Calculated properties

α-cristobalite SiO2(101) surface with 4.9 single silanol groups/nm², reaction O-H* + GeH4 → O-GeH3* + H2 (first ligand exchange), in-plane supercell area of 1.63 nm²; transition-state theory on HSE06-D3(BJ)//r2SCAN+rVV10 with a CCSD(T) cluster correction (remark: r2SCAN+rVV10 missed its lab check on barriers); log_10 k(300 °C) for barrier crossing by the adsorbed reactant (k in s⁻¹): -7.2; log_10 k(400 °C) for barrier crossing by the adsorbed reactant (k in s⁻¹): -4.4
IGZO [No. 10], Rh_Ga, Ga and Zn ordered in rows, charge -1, spin 1/2, about Cs symmetry, nucleus: O with 2 Zn at 1.92 Å, 1 Ga at 1.96 Å and 1 Rh at 2.25 Å, 2.25 Å from the atom with the most spin; HSE06; ¹⁷O HFC principal value A_ii (lowest in magnitude): -57.4 MHz; ¹⁷O A-tensor eigenvalue of intermediate magnitude: -57.6 MHz; principal component of A(¹⁷O) with the largest absolute value: -101 MHz; core contribution to the ¹⁷O Fermi contact term: 11.1 MHz